TaC [Fm-3m], dissolved Bi, rich limits set by the pure elements or spontaneous vacancies, ignoring other compounds by PBEsol on r2SCAN geometries (remark: the same calculation in r2SCAN missed its lab check; may not be converged with the cell's size; this route is in doubt) → equilibrium activation energy Q for diffusion via C vacancies in the Ta-rich limit, measured from its lowest-energy site 6.48 eV, activation energy for C-vacancy-mediated diffusion at equilibrium under C-rich conditions, referenced to the most stable site 7.76 eV